Q: What does optB88-vdW//rev-vdW-DF2 give for the reaction Ru(cymene)(chd)* + O* → Ru(cyclo[CH2CHCHCHCHCH])(cymene)* + OH* on Ru(10-15) (chd: 1,3-cyclohexadiene, cymene: p-cymene) (remark: the same calculation in rev-vdW-DF2 missed its lab check; the barrier may be far too high, as the path may not begin at the reactant's lowest pose)?
A: The E<sub>a</sub> relative to separately adsorbed reactants is 1.41 eV.

Task: estimate the optB88-vdW//rev-vdW-DF2 result for the reaction MoO(acac)2(OH)* + H* → MoO(acac)2* + H2O* on Mo(321) (acac: acetylacetonate) (remark: the same calculation in rev-vdW-DF2 missed its lab check; a lower path, on which other bonds change too, may exist; only an estimate, as no saddle converged).
Answer: E<sub>a</sub> relative to separately adsorbed reactants 2.73 eV